{"formula": "KInGe", "sg": "P-6m2", "xc": "MACE-MPA-0 (machine-learned potential)", "formation energy [eV/atom]": -0.13}
{"formula": "Be1 Cd2 Mg1 Se2 Te2", "sg": "Cmm2, no. 35", "xc": "r2SCAN-L", "formation energy [eV/atom]": -0.72}
{"formula": "Mg2Cd2BeSe5", "sg": "Imm2", "xc": "vdW-DF3-opt2", "formation energy [eV/atom]": -0.86}
{"formula": "Al3 As2 In1 Sb2", "sg": "Cm, no. 8", "xc": "PBEsol", "formation energy [eV/atom]": -0.20}
{"formula": "Pt5 Sb1 Zr1", "sg": "P4/mmm, no. 123", "xc": "PBEsol", "formation energy [eV/atom]": -0.71}
{"formula": "Cs1 K1 Mg4 Rb2 Sb4", "sg": "I4mm, no. 107", "xc": "PBEsol+D3(BJ)", "remark": "doubtful: it includes the strain energy of another functional's geometry", "formation energy [eV/atom]": -0.59}
{"formula": "Ge2 Rh1", "sg": "Fm3̄m, no. 225", "xc": "OFR2", "formation energy [eV/atom]": -0.29}
{"formula": "Ge2 In2 La1", "sg": "P3̄m1, no. 164", "xc": "LDA", "formation energy [eV/atom]": -0.37}
{"formula": "Cs4 Sb2 Zn1", "sg": "R3̄m, no. 166", "xc": "HSE06", "formation energy [eV/atom]": -0.51}
{"formula": "Al1 Mo6 Sn1", "sg": "Pm3̄, no. 200", "xc": "TM", "formation energy [eV/atom]": -0.15}
{"formula": "Al3 Co1 Ru2", "sg": "P4/mmm, no. 123", "xc": "RPA@r2SCAN", "remark": "doubtful: it includes the strain energy of another functional's geometry", "formation energy [eV/atom]": -0.60}
{"formula": "HfZrO2", "sg": "P321", "xc": "OFR2", "formation energy [eV/atom]": -2.78}